harmonic transition-state theory on optB88-vdW//rev-vdW-DF2 predicts that the reaction HCOOH* → HCO* + OH* on Ir(111) precovered with 3.1 acac per nm² (1.61 nm² cell, acac: acetylacetonate) (remark: the same calculation in rev-vdW-DF2 missed its lab check on clean surfaces' barriers; the layer rearranges into a lower form than its reference; the layer has a lower arrangement that the search missed; counts from the reactant's rearranged layer; the top may be too high, as its layer is in a higher form than the reactant's; the search may have missed a lower arrangement of the layer) has a log10 of the forward rate constant in s⁻¹ (200 °C) of 0.5, a log10 of the forward rate constant in s⁻¹ (300 °C) of 2.3 and a log10 of the forward rate constant in s⁻¹ (400 °C) of 3.5. harmonic transition-state theory on optB88-vdW//rev-vdW-DF2 gives the reaction N2H4* → 2 NH2* on Ru(10-15) precovered with 1.2 dmbd per nm² (1.69 nm² cell, dmbd: 2,3-dimethylbutadiene) (remark: the same calculation in rev-vdW-DF2 missed its lab check on clean surfaces' barriers) a log10 of the forward rate constant in s⁻¹ (200 °C) of 10.3, a log10 of the forward rate constant in s⁻¹ (300 °C) of 10.9, a log10 of the forward rate constant in s⁻¹ (400 °C) of 11.3 and a log10 of the backward rate constant in s⁻¹ (300 °C, per site at unit coverages) of -13.0. harmonic transition-state theory on r2SCAN+rVV10//rev-vdW-DF2 gives Mo(CO)6* → Mo(CO)5* + CO* on Mo(321) precovered with 10.8 O atoms/nm² (1.67 nm² surface supercell) (remark: the same calculation in rev-vdW-DF2 missed its lab check on clean surfaces' barriers; an adsorbed state may be short-lived; the layer rearranges into a higher form than its reference, and a lower one may exist; may be too fast, as any rise to the separated fragments isn't counted) a log10 of the forward rate constant in s⁻¹ (200 °C) of 10.0, a log10 of the forward rate constant in s⁻¹ (300 °C) of 9.7 and a log10 of the forward rate constant in s⁻¹ (400 °C) of 9.5. harmonic transition-state theory on optB88-vdW//rev-vdW-DF2 predicts that the reaction Rh(MeCp)(chd)* → Rh(cyclo[C(CH2)CHCHCHCH])(chd)* + H* on Rh(111) precovered with 7.6 CO per nm² (1.57 nm² cell, chd: 1,3-cyclohexadiene) (remark: the same calculation in rev-vdW-DF2 missed its lab check on clean surfaces' barriers; may be too fast, as any rise to the separated fragments isn't counted) has a log10 of the forward rate constant in s⁻¹ (200 °C) of 9.2, a log10 of the forward rate constant in s⁻¹ (300 °C) of 9.8 and a log10 of the forward rate constant in s⁻¹ (400 °C) of 10.3. harmonic transition-state theory on r2SCAN+rVV10//rev-vdW-DF2 predicts that the Al(CH3)2Cl* → Al(CH3)Cl* + CH3* step on a mixed Al/Ni-terminated NiAl(110) slab carrying 7.5 co-adsorbed Cl per nm² (0.94 nm² surface supercell) (remark: the same calculation in rev-vdW-DF2 missed its lab check on clean surfaces' barriers; the layer rearranges into a higher form than its reference, and a lower one may exist; an adsorbed state may be short-lived; only an estimate, as no saddle converged; may be too fast, as any rise to the separated fragments isn't counted) has a log10 of the forward rate constant in s⁻¹ (200 °C) of 5.0, a log10 of the forward rate constant in s⁻¹ (300 °C) of 6.3 and a log10 of the forward rate constant in s⁻¹ (400 °C) of 7.2. harmonic transition-state theory on RPBE//rev-vdW-DF2 predicts that Al(N(CH3)2)2(a) + ZrCl4(a) → Al(N(CH3)2)2Cl(a) + ZrCl3(a) on Al-terminated D023-ZrAl3 (110) has a log10 of the forward rate constant in s⁻¹ (200 °C, per site at unit coverages) of 1.3, a log10 of the forward rate constant in s⁻¹ (300 °C, per site at unit coverages) of 3.1, a log10 of the forward rate constant in s⁻¹ (400 °C, per site at unit coverages) of 4.4 and a log10 of the backward rate constant in s⁻¹ (300 °C, per site at unit coverages) of 7.2.